Compound; Case; Theory; Remark; ΔE(free molecule + empty glass → pre-reaction complex) [eV]
hydrogen-free silicon oxycarbide glass with 9 atomic percent carbon (simulated as Si₄₂C₁₀O₆₄); reaction Si-C + CH3OH → Si-OCH3 + H-C of one molecule with one Si-C bond, at one 1.95 Å bond picked as typical, with the attacked Si bonded to 2 O and 2 C, and the leaving C to 4 Si at angles of 96°, 103° and 127° to the bond; r2SCAN on r2SCAN+rVV10 geometries; "not checked against measurements; the glass is a bond-switching model"; -0.27